When NiSi2 (space group #225) ([001]–[110] shear strain: +0.75%) is calculated with DFT-LDA, the lowest zone-center optical phonon frequency (negative if imaginary) is 310.6 1/cm. We ran DFT-LDA on GaSb (space group Pa-3) (at 2 GPa) and found that its D(E) averaged from about 0.4 eV below to about 0.4 eV above E_F is 0.191 states/eV per atom and its H − H(R-3m) is -243.2 meV/atom. We ran PBE+U on Cs2Li3FeO4 (space group #72) and found that its largest single-site spin moment (m_max) is 4.130 μB. We ran GGA-PBE on MgZnO2 (space group #156) and found that its B_0 is 121 GPa.